Calculated properties

Q: What does GGA-PBE give for TaNb2N3 [C2/m] (remark: doubtful: it includes the strain energy of another functional's geometry)?
A: The E_f is -0.99 eV atom⁻¹.

Q: What does MACE-MPA-0 (machine-learned potential) give for SrCaZr2O6 [Cmmm]?
A: The E_f is -3.35 eV atom⁻¹.

Task: estimate the PET-OMat-S (machine-learned potential) result for trigonal AlBN₂ [P3m1].
Answer: E_f -1.00 eV atom⁻¹

Task: estimate the GGA-PBE result for tetragonal ZrHfBiLiO₆ [I-4].
Answer: E_f -2.58 eV atom⁻¹

Task: estimate the PBE+D3(BJ) result for orthorhombic WMo₃S₈ [Imm2].
Answer: E_f -0.99 eV atom⁻¹

Q: What does DFT-LDA give for AgNa2N [P4/mmm] (remark: doubtful: it includes the strain energy of another functional's geometry)?
A: The E_f is 0.12 eV atom⁻¹.

Q: What does DFT-LDA give for tetragonal TaBa₂ScO₆ [P4/mmm] (P4/mmm order with 67% unlike pairs) (remark: doubtful: it includes the strain energy of another functional's geometry)?
A: The E_f is -3.55 eV atom⁻¹.

Task: estimate the SCAN result for BiScO3 [R3c] (remark: doubtful: it includes the strain energy of another functional's geometry).
Answer: E_f -2.53 eV atom⁻¹

Q: What does DFT-LDA give for rhombohedral In₂Sc₅N₇ [R-3m] (remark: doubtful: it includes the strain energy of another functional's geometry)?
A: The E_f is -1.68 eV atom⁻¹.

Task: estimate the r2SCAN meta-GGA result for Au2AgInSn4 [P2/m].
Answer: E_f -0.01 eV atom⁻¹

Q: What does SCAN give for Re2MoO9 [P-3m1] (remark: doubtful: it includes the strain energy of another functional's geometry)?
A: The E_f is -1.79 eV atom⁻¹.

Q: What does GGA-PBE give for trigonal AlGaIn₂P₄ [P3m1]?
A: The E_f is -0.34 eV atom⁻¹.

Q: What does DFT-LDA give for monoclinic GeSi₃O₈ [C2]?
A: The E_f is -2.72 eV atom⁻¹.

Task: estimate the PET-OMat-S (machine-learned potential) result for Ni4GeSi3 [Pm].
Answer: E_f -0.42 eV atom⁻¹

Task: estimate the MACE-MPA-0 (machine-learned potential) result for rhombohedral AlGaIn₂O₆ [R3].
Answer: E_f -2.11 eV atom⁻¹

Task: estimate the GGA-PBE result for orthorhombic PtGe₂ (platinum digermanide) [Pnnm].
Answer: E_f -0.30 eV atom⁻¹

Task: estimate the MACE-MPA-0 (machine-learned potential) result for tetragonal MnCuRbN₂ [P-4m2].
Answer: E_f 0.02 eV atom⁻¹

Q: What does PET-OMAD-S (machine-learned potential) give for monoclinic Ga₂InSc₃N₆ [C2/c]?
A: The E_f is -1.03 eV atom⁻¹.

Task: estimate the r2SCAN meta-GGA result for rhombohedral YScO₃ (yttrium scandate) [R-3c].
Answer: E_f -3.77 eV atom⁻¹

Task: estimate the GGA-PBEsol result for monoclinic HfSi₃C₂Ge₂ [Cm].
Answer: E_f -0.01 eV atom⁻¹

Q: What does PET-OMat-S (machine-learned potential) give for orthorhombic Al₅Cu₄Rh₃ [Cmm2]?
A: The E_f is -0.23 eV atom⁻¹.

Task: estimate the GGA-PBE result for orthorhombic Mo₂V₂Ge₃Si₅ [Amm2].
Answer: E_f -0.27 eV atom⁻¹

Q: What does r2SCAN meta-GGA give for rocksalt silver chloride [Fm-3m]?
A: The E_f is -0.62 eV atom⁻¹.
When AgCl (Fm-3m) is measured, the formation enthalpy is -30 kcal/mol.

Q: What does r2SCAN+rVV10 give for Al2TeSe [R3m]?
A: The E_f is -0.59 eV atom⁻¹.

Task: estimate the PET-OMat-S (machine-learned potential) result for monoclinic Ti₅W₂HfC₈ [C2/m].
Answer: E_f -0.68 eV atom⁻¹

Q: What does SevenNet-0 (machine-learned potential) give for rhombohedral Cd₂SSe [R-3m]?
A: The E_f is -0.49 eV atom⁻¹.

Q: What does RPBE give for tetragonal PbTiBa₂O₆ [P4/mmm] (remark: doubtful: it includes the strain energy of another functional's geometry)?
A: The E_f is -2.26 eV atom⁻¹.

Q: What does r2SCAN+D4 give for tetragonal Hg₄S₃Te [I-42m] (Fmm2 order) (remark: doubtful: it includes the strain energy of another functional's geometry)?
A: The E_f is -0.20 eV atom⁻¹.

Task: estimate the PET-OMAD-S (machine-learned potential) result for monoclinic GaZnHgAs₂ [P2/m].
Answer: E_f 0.11 eV atom⁻¹

Task: estimate the r2SCAN meta-GGA result for CdCl2 [P-3m1] (remark: doubtful: it includes the strain energy of another functional's geometry).
Answer: E_f -1.36 eV atom⁻¹
Experiment gives CdCl2 (R-3m) a formation enthalpy of -389 kJ/mol (298 K).

Task: estimate the GGA-PBE result for tetragonal ZnHg₂N₂ [I4/mmm].
Answer: E_f 0.65 eV atom⁻¹

Q: What does LAK give for Pb3SnZr2O9 [Cmmm] (remark: doubtful: it includes the strain energy of another functional's geometry)?
A: The E_f is -2.43 eV atom⁻¹.